## Pt3S3Se2Te in P3m1
HSE06+D3(BJ) results
remark: doubtful: it includes the strain energy of another functional's geometry
formation energy: 0.07 eV per atom

## Ag2SrO2 (silver strontium oxide) in P-3m1
MACE-MPA-0 (machine-learned potential) results
formation energy: -1.16 eV per atom